With r2SCAN meta-GGA, we obtain for CaLaN$_{4}$ in C2, monoclinic a bulk modulus B$_{0}$ of 83 GPa.
Calculations on the neutral point defect $\mathrm{Vac_{O}}$ in LiCuSnO$_{4}$ in C2/m, monoclinic with r2SCAN meta-GGA yield a ΔM$_{tot}$ per vacancy of 2 μB.
With r2SCAN meta-GGA, we obtain for ordered Zr$_{0.125}$Ti$_{0.875}$N(1 0 0) surface in Fm$\bar{3}$m, cubic an E$_{surf}$ of 1.5 J/m^2.
Calculations on VRh in Cmmm, orthorhombic with r2SCAN meta-GGA yield a ρ of 9.51 g/cm3, a decomposition energy (negative if stable) of -43 meV per atom, an E$_{coh}$ of 5.50 eV atom⁻¹ and a density of states at the Fermi level of 0.46 per eV per atom.